Measurements on CdO (Fm-3m) find an optical gap of 2.3 eV (direct). Calculations on CdO [F-43m] with HSE06 yield a theoretical band-gap energy of 0.99 eV.
Calculations on RhFe3NbHf [P6_3mc, #186] with r2SCAN yield a theoretical band-gap energy of 0.00 eV.
With HSE06, we obtain for LiAgSn2F10·2H2O [P1, #1] a theoretical direct gap Eg^dir of 4.13 eV and a theoretical band-gap energy (incl. SOC) of 3.85 eV.
Calculations on HfAl2Se5 [P3m1, #156] with r2SCAN+rVV10 yield a formation energy from the elements of -1.18 eV per atom.
With r2SCAN+rVV10, we obtain for Ga3SbAs2 [I-4m2] a V/N of 24.4 Å^3/atom.
Calculations on YBiIrO5 [P-1] with r2SCAN+rVV10 yield a mass per unit volume of 9.00 g/cm^3 and a cohesion energy of 5.53 eV per atom.
With r2SCAN+U, we obtain for Mn2Na2Si2O7 [P2_1/c, #14] a net spin moment of 0.00 μB per atom.
Calculations on Mo2YN5 [Cmm2, #35] with r2SCAN yield a V/N of 13.7 Å^3/atom.
With r2SCAN+rVV10, we obtain for Ni2SiTe4 [C2/m, #12] a formation energy from the elements of -0.02 eV per atom.
With r2SCAN, we obtain for ScY3Si3 [Pmc2_1, #26] a V/N of 22.4 Å^3/atom.
With a study of an altermagnet's splitting in HSE06 (with r2SCAN's k-mesh correction), we obtain for CrFeS3 [R3c, #161] (remark: from a coarse k-mesh) an average altermagnetic spin splitting (HSE06) of 0.041 eV.
With r2SCAN+U+rVV10, we obtain for FeSeF7 [R3m, #160] (remark: the magnetic order is undecided) a net spin moment of 0.19 μB per atom.
Calculations on a (011) slab of MnSiO3 (manganese metasilicate) [P2_1/c, #14] with r2SCAN+U yield a surface energy γ of 1.11 J m-2.
Calculations on the (0001) surface of PdAs2O6 [P-31m] with r2SCAN yield a surface energy γ of 0.93 J m-2.
With r2SCAN, we obtain for Hf2CaO5 [P2_1/c, #14] a net spin moment of 0.00 μB per atom.
With HSE06, we obtain for BiMo2O7(O3) [P21/m] a theoretical direct gap Eg^dir of 3.46 eV.
With r2SCAN, we obtain for Pd5Co [P4/mmm, #123] a mass per unit volume of 11.39 g/cm^3, an energy relative to competing phases of 10 meV/atom, a cohesion energy of 4.22 eV per atom and a total DOS at the Fermi energy of 1.18 per eV per atom.
Calculations on Pd8NiSr3 [R3m, #160] (double counting: fixed, bands: r2scan, kelvin: 600) with r2SCAN+DMFT at 600 K with a fixed double counting yield a spectral weight on magnetic ions normalised to the total at the poorer edge of the DMFT energy gap, assigned 0 if there is no gap or a broad band sets it of 0.00 %.
Calculations on CrTi3C4 [Pm-3m, #221] with r2SCAN yield a theoretical band-gap energy of 0.00 eV.
Calculations on Ge2TeS6 [Cmmm] with r2SCAN+rVV10 yield a net spin moment of 0.00 μB per atom.
With r2SCAN, we obtain for Nb4TiS8 [R3m, #160] a theoretical band-gap energy of 0.00 eV.
With a photovoltaic cell's simulation (drift-diffusion, with HSE06's gap and AMSET on r2SCAN's bands), we obtain for Al2InAs3 [Imm2, #44] (light: lamp, lifetime: 1, gap: HSE06, bands: semilocal) a power conversion efficiency under lamp illumination of 26.2 %, an open-circuit photovoltage under lamp light of 0.90 V, an Isc per watt of incident lamp light of 369 mA/W and a fill factor (FF) under the lamp of 79 %.
Calculations on CoCe2Se4 [P2_1, #4] with HSE06 yield a theoretical band-gap energy of 2.17 eV.
Calculations on GaAl2V3O12 [C2] with r2SCAN, quasi-harmonic to first order yield an average linear CTE at 300 K (r2SCAN) of 13.1 ppm/°C, an average linear thermal expansion coefficient from 300 to 1000 K calculated with r2SCAN of 15.4 ppm/°C, an average Grüneisen parameter at 300 K (r2SCAN) of 0.31 and a constant-volume thermal pressure coefficient at 300 K from the r2SCAN functional of 0.56 MPa/K.